{"formula": "bare W(110) vs. a-SiO2 (4.1 OH/nm²)", "case": "initial uptake of (tert-butylimido)tris(dimethylamido)tantalum after the inhibitor aniline (100 Pa; a layer with a one-molecule gap in each cell wherever it stays), precursor at 10 Pa", "xc": "transition-state theory on r2SCAN+rVV10 (no better than guessing on published processes)", "remark": "this method missed its lab check on sticking probabilities; first steps on ideal surfaces, not a film's selectivity; one patch of a glass that a learned potential made; the limits are for a further step that takes 1 s or no time; the slab has a lower form; this approach missed its lab check on selectivity; uptake on W(110) may be too high", "lower limit of log10 of the uptake-rate ratio W(110)/SiO2 at 350 °C": -3.6, "upper limit of the common logarithm of the uptake rate on W(110) divided by that on SiO2, 350 °C": 0.1}